- gas-phase dipolar dissociation e⁻ + InF → In⁺ + F⁻ + e⁻: B2GP-PLYP-D3(BJ)//ωB97X-D3(BJ) (remark: not checked against measurements) thermodynamic threshold energy at 0 K 7.73 eV
- gas-phase ion-pair formation e⁻ + ZnMe(OiPr) → Zn(OiPr)⁻ + CH3⁺ + e⁻: CCSD(T)//ωB97X-D3(BJ) (remark: not checked against measurements) thermodynamic threshold energy at 0 K 11.35 eV
- gas-phase dissociative ionization e⁻ + Nb(NtBu)(NEt2)3 → Nb(NEt2)3 + NtBu⁺ (rearranged) + 2 e⁻: B2GP-PLYP-D3(BJ)//ωB97X-D3(BJ) (remark: not checked against measurements) thermodynamic threshold energy at 0 K 12.14 eV
- the gas-phase ion-pair formation e⁻ + NbOBr → NbBr⁺ + O⁻ + e⁻: r²SCAN-D4//ωB97X-D3(BJ) (remark: not checked against measurements) thermodynamic threshold energy at 0 K 13.26 eV